Computed values

According to MACE-MPA-0 (machine-learned potential), an Yᵢ⁰ center in La₂Y₂O (space group P4/mmm, #123) (30 atoms per supercell, pure elements as reference) has a formation enthalpy of 3.68 eV.
According to PET-OMat-S (machine-learned potential), an In_{Cd} center (site 1 of 3) in Mg₃Cd₃Se₂Te₄ (space group P3m1, #156) (1 in every 9 substituted) has a substitution energy of 0.73 eV.
According to LDA, Li₂TlMnBr₆ (100) (space group P1̄, #2) (15.6 Å thick film) (remark: doubtful: the cells may differ in a second way, such as a distortion that only some of them made, so their differences needn't come from the stated change) has a CBM depth below vacuum of 6.10 eV.
At the HSE level, Ba₂CaS₃ (010) (space group Immm, #71) (12.3 Å thick film) shows a theoretical minimum direct band gap of 3.142 eV.
According to HISS, Sr₃Cu₂Fe₂As₄ (space group P3̄m1, #164) has a density of states within about 0.4 eV of the Fermi energy of 0.132 states/eV per atom, a spin polarization ratio near the Fermi energy of -30.23 % and a largest single-site spin moment (m_max) of 3.535 μ_B.
At the SevenNet-0 (machine-learned potential) level, a V_{O}⁰ center (site 1 of 2) in ordered Mg₀.₅Zn₀.₅O (space group Pmc2₁, #26) (32 atoms per supercell, pure elements as reference) shows a formation enthalpy of 5.46 eV.
According to PET-OMAD-S (machine-learned potential), a Nb_{Zr} center in ZrMoSi₄C₆ (space group Pmm2, #25) (1 in every 4 substituted) has a substitution energy of 0.32 eV.
At the WC level, YZrN₂ (110) (space group P4/mmm, #123) (9.4 Å thick film) (remark: doubtful: it includes the strain energy of another functional's geometry) shows a surface energy per unit area of 1.33 J m⁻².
At the optB88-vdW level, TiPtSe₃Te (space group Cm, #8) shows a density of states within about 0.4 eV of the Fermi energy of 0.284 states/eV per atom.
At the r²SCAN+D4 level, Ag3PSe4 (space group P-43n) shows a theoretical maximum bandgap in the neighbourhood of the Fermi energy of 0.430 eV and a theoretical E_gap (HOMO-LUMO) of 0.430 eV.
At the r²SCAN level, P substituting for O (3-fold site) in CoSO4 (space group Pnma) (1 in 32) (remark: not the ground state) shows a total spin moment ms of the cell of 21 μ_B and a largest single-site spin moment (m_max) of 2.650 μ_B.
According to r²SCAN+SOC, ScAgZn₂ (space group F4̄3m, #216) (remark: doubtful: it includes the strain energy of another functional's geometry) has a ΔEf of -0.27 eV per atom.
At the GGA-PBEsol level, a Hᵢ⁰ center in SrFeO₂Cl (space group C2/m, #12) (calculated in a cell of 30 atoms) (remark: not the ground state) shows a density of states within about 0.4 eV of the Fermi energy of 0.395 states/eV per atom, a spin polarization ratio near the Fermi energy of -53.86 %, a total spin moment ms of the cell of 23.06 μ_B and a largest single-site spin moment (m_max) of 3.420 μ_B.
According to HSE, a V_{Co}⁰ center in SrCo₂Ga₂ (space group I4/mmm, #139) (25 atoms per supercell, pure elements as reference) (remark: doubtful: it includes the strain energy of another functional's geometry) has a formation enthalpy of -0.22 eV.
At the HSE level, a neutral Cu vacancy in Cu2MnGaSe4 (space group I-42m) (32-atom cell) shows a total spin moment ms of the cell of 15 μ_B and a largest single-site spin moment (m_max) of 4.260 μ_B.
At the GGA-PBEsol level, Na₄OI₂ (100) (space group I4/mmm, #139) (11.6 Å thick film) shows a CBM depth below vacuum of 2.29 eV.